Compound	Space group	Case	Functional	Remark	Energy of formation [eV]
Mg-Zr-Ni compound MgZr₃Ni₈	Cm	neutral antisite Mg on the Zr sublattice (MgZr) (next to 1 Mg, 12 Ni and 3 Zr), 36-atom cell, from the pure elements	BEEF-vdW	doubtful: it includes the strain energy of another functional's geometry	0.5
Y₂ScNiCu₂Al₃	Amm2	neutral antisite Sc on the Y sublattice (ScY), 36-atom cell, from the pure elements	r²SCAN	-	0.0